Calculated properties

Compound, Symmetry, Method, Result
NiAl₆, Cmcm, r2SCAN, color coordinate L* 91; CIELAB a* 1; CIE b* 2; CIELAB chroma C* 3
BaSnI₄, C2/m, r2SCAN+rVV10 shifted to the HSE06 gap, direct absorption onset at α = 1 μm⁻¹ 3.02 eV; calculated E_onset − Eg 0.27 eV; direct absorption onset at α = 10 μm⁻¹ 3.58 eV; coefficient of direct absorption for 589 nm light 0.00 per μm; ideal solar cell efficiency for a 0.5 μm thick absorber with direct absorption only 3.9 %
TaW5Mo2, Pbam, r2SCAN, Ta 5d partial density of states at the Fermi level per eV per Ta atom 0.24; W 5d partial density of states at the Fermi level per eV per W atom 0.30; Mo 4d partial density of states at the Fermi level per eV per Mo atom 0.39
Ni₉Ge₂Si, P4/mmm, r2SCAN, unscreened free-electron (Drude) plasma energy 1.94 eV; minimum unscreened ħω_p over polarizations 1.83 eV; energy of the lowest plasmon mode 19.06 eV; plasmonic quality factor −ε1/ε2 at 633 nm 0.51; total solar absorptance of an opaque surface 33 %; visible light transmittance of a 10 nm film 18 %
Li₂PbPdCl₈, P1̄, r2SCAN+rVV10, average atomic basin volume of lithium from Bader analysis 3.8 Å3; average atomic basin volume of lead from Bader analysis 24.8 Å3; average atomic basin volume of palladium from Bader analysis 12.6 Å3; average atomic basin volume of chlorine from Bader analysis 29.3 Å3
CaMg₂Rh₂, P4/mbm, r2SCAN, product of resistivity and electron mean free path along the least favourable axis 34.6 ×10⁻¹⁶ Ω m²
K₂CuUCl₈, P2/m, r2SCAN+U, dNN(Cu–Cl) 2.12 Å; dNN(U–Cl) 2.55 Å; dNN(K–Cl) 3.07 Å
Ba₂Zn₅Ga₃, P4̄m2, r2SCAN, bulk modulus B0 51 GPa